1. monoclinic Zr8AgAuIn2 (C2/m, no. 12), under biaxial strain of +1% in the (001) plane: DFT-r2SCAN density of states within about 0.4 eV of the Fermi level 0.896 states/eV per atom, mean in-plane stress, positive in tension 0.901 GPa
2. Rh4Co (C2/m): DFT-PBEsol density of states within about 0.4 eV of the Fermi level 1.333 states/eV per atom, spin polarisation near the Fermi level -6.52 %, largest spin moment on one atom 1.715 μB